First-principles data

With HSE06 on r²SCAN geometries, we obtain for an O atom (bonded to 2 In and 2 Zn; 3.32 Å from the defect) at an O vacancy holding two H (charge +2; as one H on metal and a hydroxyl; the missing O was bonded to 1 In, 1 Ga and 2 Zn; nearest metals Ga at 1.8 Å, Zn at 2.1 Å, In at 2.3 Å, Zn at 2.5 Å and Zn at 3.3 Å) in amorphous InGaZnO4 cooled from the melt at 270 K/ps (remark: such values missed their lab check; a learned potential made the glass) a C_Q(¹⁷O) of 2.53 MHz.